First-principles data

| Crystal | Case | Theory | Shortest interfacial N-Rh bond, adsorbate N to substrate Rh [Å] |
|---|---|---|---|
| SiMe2(NMe2)2 adsorbed on bare Rh(111) | molecularly adsorbed at 1.01 per nm² | vdW-DF2 | 2.50 |